Q: What does RPBE + harmonic transition-state theory on rescaled r²SCAN geometries and vibrations give for migration of the Ar interstitial in TiSi (Pnma, no. 62) (along [001], the slowest diffusion direction) (remark: not checked against measurements; the small cell strains the interstitial, raising its energy; the small cell strains the saddle, raising its energy; the barrier for three-dimensional diffusion is at rougher settings; one hop wasn't confirmed by a DFT saddle, so a barrier may be higher; most of the impurity would be trapped at vacancies, so a measured diffusivity would be lower)?
A: The log10 of the diffusion coefficient in m²/s at 100 °C is -32.8, the log10 of the diffusion coefficient in m²/s at 400 °C is -21.1, the log10 of the diffusion coefficient in m²/s at 800 °C is -15.7, the apparent activation energy of the diffusion coefficient at 400 °C is 1.95 eV and the log₁₀[D₀/(m² s⁻¹)] at 400 °C is -6.5.

Q: What does PBEsol ΔSCF on r²SCAN+rVV10 geometries give for a C atom (bonded to H and 2 O) of intact adsorbed HCOOH on aminated monoclinic HfO2(001) (bridging NH2: 3.8 nm⁻², bridging OH: 3.8 nm⁻²) (adsorbed at a surface density of 0.95 × 10¹⁴ per cm²) (remark: not checked against measurements; the surface is metastable, as it has a lower form; at best metastable, as a reacted form is lower; less sure, as electrons probably drifted into a level that the hole pulls down)?
A: The C 1s binding energy shift vs. gaseous HCOOH (reference C bonded to H and 2 O) is -1.90 eV.

Q: What does HSE06 ΔSCF on r²SCAN geometries give for the Li-vacancy pair (Li_Mg–V_O) in MgO (charge +1, atom: Mg with 5 O at 1.96 to 2.07 Å, 2.3 Å from the defect) (remark: such values missed their lab check, which had only other elements; the frozen core may make Mg's shifts 10 to 20% too large)?
A: The Mg 2p core-level shift relative to the perfect crystal is 0.74 eV.

Task: estimate the RPBE result for H in fcc Au at the Σ = 11 symmetric tilt boundary, GB plane (113), rotation axis [1-10] (solute concentration at the boundary of 1 atom/0.71 nm²) (remark: the same calculation in r2SCAN missed its lab check).
Answer: minimum segregation energy over all sites, relative to an interstitial site in bulk Au (negative if bound) -0.21 eV

Q: What does r²SCAN with semicore states give for an O atom (bonded to 2 Ga and 1 Zn at 1.85 to 2.07 Å) in In-Ga-Zn oxide (amorphous, 3:2:1 metal atomic ratio) (quenched structure 5, no defects) (remark: such values missed their lab check; a learned potential made the glass)?
A: The nuclear quadrupole coupling constant C_Q of ¹⁷O is 5.71 MHz.

Task: estimate the optB88-vdW//rev-vdW-DF2 result for the reaction CH3CH2I* → C2H5* + I* on Rh(111) precovered with 2.5 Me-amd per nm² (1.57 nm² cell, Me-amd: N,N'-dimethylacetamidinate) (remark: the same calculation in rev-vdW-DF2 missed its lab check on clean surfaces' barriers).
Answer: energy barrier for the surface reaction from the adsorbed initial state 0.38 eV and reverse activation energy relative to the separately adsorbed products 1.89 eV

Task: estimate the r²SCAN+rVV10 result for a shorted capacitor of tetragonal (P4mm) BaTiO3 (001) on SrO-ended SrRuO3(001) and under Au(001) (17 cation planes thick, ending in TiO2, cubic perovskite SrRuO3 and fcc Au strained to fit the film, abrupt single-domain model, polarized away from the top interface) (remark: not checked against measurements; a band edge is near the Fermi level in r2SCAN+rVV10, so carriers may spill into the film).
Answer: Pz(E = 0) of the mid-film structure 33.4 μC/cm²

Q: What does r²SCAN on HSE06 geometries give for the Hf-N pair (Hf_Si–N_O) in alpha-quartz SiO2 (charge +2, spin 1/2, about C1 symmetry, nucleus: O with 2 Si at 1.58 to 1.61 Å, 3.46 Å from the atom with the most spin)?
A: The eQV_zz/h at the ¹⁷O nucleus is -4.92 MHz and the Voronoi spin population of the atom is 0.016 electrons.

Q: What does HSE06 on r²SCAN geometries give for C-site S in the core of the 30° C-core Shockley partial in SiC (F-43m, no. 216) (Burgers vector 1/6⟨112⟩, line along ⟨110⟩, glide plane (111), core structure: glide set, with its core atoms paired along the line, one defect per 12.3 Å of line) (remark: the same calculation in r2SCAN missed its lab check in Si)?
A: The binding energy to the dislocation (positive = attractive) for a mid-gap Fermi level, charge state +1 at the core and +2 in the bulk is 1.00 eV and the defect–dislocation interaction energy at defect charge q = +2, with attraction counted as positive is 0.79 eV.

Q: What does one-shot HSE06 on r²SCAN+rVV10 orbitals and geometries give for a free-standing ZrO2 slab (parent phase: monoclinic P21/c, orientation: (-111), cation layers: 3) (H2O coverage of 4 per 44 Å² on each side) (remark: not checked against measurements; some molecules are loosely bound and turn easily; sensitive to the arrangement of H; the k-mesh can miss a band edge)?
A: The ionization potential (IP) at the face with the higher vacuum level is 6.40 eV and the higher-vacuum-level-side electron affinity is 0.85 eV.

Q: What does LC-ωPBE-D3(BJ)/SMD//B3LYP-D4 give for the Si–H bond-breaking reaction of the model silicon cluster Si(SiH3)2(OH)-H with NH2O⁻ in water (3 additional explicit water molecules, 1 M etchant, associative mechanism) (remark: this method missed its lab check; the change with temperature is unreliable)?
A: The base-10 logarithm of the per-bond Eyring rate in s⁻¹ at 80 °C and an etchant concentration of 1 mol L⁻¹ is 4.4.

Q: What does r²SCAN on r²SCAN+rVV10 geometries give for reacted NF3 (split into N (on Si) and 3 × F (on Si)) on Si(100)-(2×1), with one F on each dimer atom (coverage 0.85 per nm²) (remark: other products may be lower)?
A: The E_vac(with adsorbate) − E_vac(without adsorbate) is -0.08 eV.

Q: What does CCSD(T)//ωB97X-D3(BJ) give for the gas-phase dissociative electron attachment e⁻ + ZrCl2(NEtMe) → ZrCl(NEtMe) + Cl⁻ (remark: not checked against measurements; a ground state's spin is unsure)?
A: The minimum energy thermochemically required for the reaction at 0 K is 1.93 eV.

Task: estimate the HSE result for N on O's site next to N on O's site in rutile GeO2 (P42/mnm) (charge -1, spin 1/2, about C1 symmetry, nucleus: Ge with 2 N at 1.83 to 1.91 Å and 4 O at 1.89 to 2.00 Å, 1.91 Å from the atom with the most spin) (remark: the isotropic part lacks core polarization).
Answer: ⁷³Ge Fermi contact hyperfine interaction 16.7 MHz and b(⁷³Ge) (hyperfine tensor with A∥ = a + 2b) 0.45 MHz

Q: What does PBEsol ΔSCF on HSE06 geometries give for a C atom (bonded to 1 N at 1.57 Å and 3 Si at 1.90 to 1.94 Å; bonded to the added N; 1.4 Å into the 4H-SiC from the interface at the Si face (0001) of 4H-SiC) at a Si dangling bond (backed by three C) with N in place of the Si (charge 0; 1.1 Å into the 4H-SiC from the interface at the Si face (0001) of 4H-SiC) in a stack of SiO2 on the (0001) and (000-1) surfaces of 4H-SiC (remark: atoms' shifts narrowly missed their lab check; one small model of the interface)?
A: The ΔBE (C 1s, same atom, with defect minus without) is 1.28 eV, the C 1s core-level shift in the initial-state approximation, with respect to the same atom in the absence of the defect is 1.40 eV and the final-state contribution to the C 1s core-level shift relative to the same atom without the defect is -0.12 eV.

Q: What does RPBE//rev-vdW-DF2 give for the reaction chd* → cyclo[CH2CHCHCHCHCH]* + H* on Ru(0001) precovered with 0.6 cymene per nm² (1.59 nm² cell, chd: 1,3-cyclohexadiene, cymene: p-cymene) (remark: any barrier to entering the layer is left out)?
A: The transition-state energy relative to the gas-phase reactant is -0.29 eV.